Computed values

An O atom (neighbours Ga at 1.85 Å (which has 4 O), Ga at 1.86 Å (4 O), Ga at 1.96 Å (5 O); 3.0 Å from the defect) at an O vacancy (charge +2; the missing O was bonded to 3 Ga; nearest metals Ga at 2.2 Å, Ga at 2.6 Å, Ga at 2.6 Å, Ga at 3.1 Å and Ga at 3.2 Å) in amorphous oxide of In and Ga in the atomic ratio 1:2 was studied in HSE06 on r2SCAN geometries (remark: such values missed their lab check; a learned potential made the glass; includes a lasting rearrangement of the glass), where its quadrupole coupling C_Q of ¹⁷O equals 6.29 MHz and its field-gradient asymmetry η equals 0.64. Within LDA on r2SCAN+rVV10 geometries, the 6-cation-layer rutile (P42/mnm) SnO₂(110) slab in vacuum (adsorbate-free (2 × 1) surface unit cell) (remark: not checked against measurements) is found to have a surface energy (mean of both faces) of 1.36 J/m², an energy relative to the bulk rutile (P42/mnm) phase of 304.3 meV per cation and a magnitude of the difference between its faces' vacuum levels of 0.00 eV. Within PBEsol on HSE06 geometries, an O vacancy with added 2 H (charge +4; 6.3 Å into the amorphous InGaZnO4 from the interface; nearest its centre are Ga at 1.8 Å, O at 2.1 Å and O at 2.1 Å) in a stack of amorphous Al₂O₃ film on amorphous InGaZnO₄ (remark: atoms' shifts narrowly missed their lab check; one small model of the interface; includes a wider rearrangement of the stack; an unsure alignment; the passivant doesn't stay bonded at the defect) is found to have an initial-state Ga 2p binding-energy shift caused by the defect (one atom 1.8 Å from the defect's centre) of 0.58 eV, an initial-state O 1s binding-energy shift caused by the defect (one atom 2.1 Å from the defect's centre, the lower in value of 2 sorts there) of 0.65 eV, an initial-state O 1s binding-energy shift caused by the defect (one atom 2.1 Å from the defect's centre, the higher in value of 2 sorts there) of 0.83 eV, an initial-state O 1s binding-energy shift caused by the defect (one atom 2.4 Å from the defect's centre) of 0.19 eV, an initial-state Ga 2p binding-energy shift caused by the defect (one atom 2.4 Å from the defect's centre) of 0.78 eV and an initial-state O 1s binding-energy shift caused by the defect (one atom 2.6 Å from the defect's centre) of 0.54 eV. Within HSE, an O3≡Ge• dangling bond near the GeO₂/Ge(001) interface (3.7 Å into the amorphous GeO2 from interface 2, total charge 0, reaction: Ge• + HF → Ge-F + H) (remark: one path at one site in one model; not checked against measurements) is found to have a reaction energy (final less initial state) of 1.23 eV. Within HSE, nitrogen on the oxygen site near the interface of SiO₂ on polar-face Al₀.₂₅Ga₀.₇₅N (1.1 Å into a-SiO₂ from interface 1, where SiO₂ meets the metal-polar (0001) face of Al₀.₂₅Ga₀.₇₅N, neighbours: 1 Al, 1 Si) (remark: one site in one model; this method missed its lab check) is found to have an isotropic N-14 hyperfine coupling of the atom with the most spin (charge state 0) of 25.7 MHz. Within r2SCAN+rVV10, the band of the Mo-F stretch of F bonded to Mo (one mode per cell) at the reacting site after the step MoF6 → MoF5* + F* on bare rhodium (111) substrate (1.0 nm² per periodic cell) (remark: the product may have lower forms) is found to have a mean length of the stretching bonds of 1.838 Å and a Cartesian force constant between the bond's two atoms (along the bond) of 26.0 eV/Å². Within HSE06 on r2SCAN geometries, an O atom (bonded to 3 Ga; to 3 Ga and 1 Zn without the defect; 3.82 Å from the defect) at interstitial H (charge +1; as a hydroxyl; nearest metals Ga at 2.3 Å, Zn at 2.4 Å, Zn at 2.8 Å, Ga at 3.0 Å and Ga at 3.3 Å) in amorphous oxide of Ga and Zn in the atomic ratio 5:1 (remark: such values missed their lab check; a learned potential made the glass) is found to have a quadrupole coupling C_Q of ¹⁷O of 4.66 MHz. Within ωB97M-V without VV10//ωB97X-D3(BJ), gaseous MoCl4(thf)2 (name: tetrachlorobis(tetrahydrofuran)molybdenum) is found to have a dipole moment of 0.01 D. Within optB86b-vdW on r2SCAN geometries, germanium impurity atoms dissolved in B₂Zr (space group P6/mmm) (Δμi ≤ 0 and vacancy E_f ≥ 0 as the only bounds on the rich limits, no limits from other compounds) (remark: not checked against measurements; may not be converged with the cell's size; this route is in doubt) is found to have an equilibrium activation energy of diffusion as an interstitial, from its most stable site (Zr-rich) of 11.51 eV and an equilibrium activation energy of diffusion as an interstitial, from its most stable site (B-rich) of 10.17 eV. Within transition-state theory on r2SCAN+rVV10, one HF molecule in amorphous SiOₓ with x = 1.5 (modelled as Si44O66) (at one cell's bottleneck, in a ring of 7 Si and 5 O atoms, centred 2.16 Å from the nearest atom of the undisturbed glass, closest contact H to O 1.61 Å) (remark: not checked against measurements; the glass is a bond-switching model; may hold only below about 10^2 Pa; uncertain by an order of magnitude or more; a real film may be far more permeable) is found to have a log10 of the permeability in mol/(m s Pa) (that cell's, dilute gas, 25 °C) of -16.0. HCl adsorbed on Ni-terminated δ-Ni₂Si(100) (axes b < a < c) precovered with 2.9 PF₃ per nm² (slab cell with a surface area of 1.05 nm²) was studied in rev-vdW-DF2 (remark: this method missed its lab check on clean surfaces; an adsorbed state may be short-lived), where its change in adsorption energy from the clean surface (positive if weaker) equals -0.03 eV. Within PBEsol on r2SCAN+rVV10 geometries, a NiAl(001)/PbTiO₃(001)/NiAl(001) capacitor (P4mm film, Ni-terminated electrodes) under short-circuit boundary conditions (16 cation planes thick, TiO₂ bottom and PbO top terminations, NiAl electrodes in the CsCl structure coherently strained to the film, atomically sharp monodomain model, upward polarization (toward the top interface)) (remark: the same calculation in HSE06 missed its lab check) is found to have an electron barrier (interface that the polarization points away from) of 0.83 eV, an electron barrier (interface that the polarization points toward) of 0.31 eV, a hole barrier (interface that the polarization points away from) of 0.84 eV and a hole barrier (interface that the polarization points toward) of 1.37 eV. A N-on-Al antisite defect in wurtzite AlN (space group P6₃mc) (q = +3, point group Cs) was studied in HSE06 at r2SCAN's lattice, where its mean distance from N to 3 N neighbours (for the defect's N) equals 1.355 Å. Within PBEsol on rescaled r2SCAN geometries, C at a vacancy trap on the N sublattice of NV₂ (space group P3̄1m) (energetically most favorable N site) (remark: not checked against measurements; the lowest interstitial has a host atom off its site, which may take a high barrier to reach; in the undisturbed crystal it would dissolve less, bind to vacancies more strongly and perhaps move faster) is found to have a log10 of the vacancies per host atom needed to trap half of the C (100 °C) of -28.3, a log10 of the vacancies per host atom needed to trap half of the C (400 °C) of -15.7 and a log10 of the vacancies per host atom needed to trap half of the C (800 °C) of -9.8. CdTe (F-43m) with In on 6.25% of the Cd sites (9.0×10²⁰ cm⁻³) (periodic array of neutral dopants, at the undoped r2SCAN+rVV10 lattice, no spin-orbit coupling) was studied in TASK on r2SCAN geometries (remark: not checked against measurements; its carriers are neither clearly free nor bound), where its shift of the valence band edge on doping (aligned at the host's cores) equals -0.020 eV, its spectral weight kept by the valence band edge equals 99 %, its share of the valence band edge on In equals 0.4 % and its spin splitting of the valence band edge (minority minus majority) equals 0.022 eV. Within binary-encounter-Bethe (BEB) theory on Hartree-Fock orbitals with an ωB97M-V threshold, gaseous AlMeCl (name: chloro(methyl)aluminium) (remark: this method missed its lab check) is found to have a peak total electron-impact ionization cross section of 9.50 Å².